DFT results

Ag2CuAl (P2/m); PET-MAD-S 1.6 (machine-learned potential); total energy with respect to the Cm configuration with 100% unlike-atom pairs: 13.13 meV/atom
SnCdO2 (#107); MACE-MPA-0 (machine-learned potential); total energy with respect to the Cm configuration with 100% unlike-atom pairs: 41.02 meV/atom